Simulation summary

Calculations on LiCa₂AlSe₄ in I-4 with r2SCAN meta-GGA yield an elastic-constant Debye temperature TD of 179.4 K.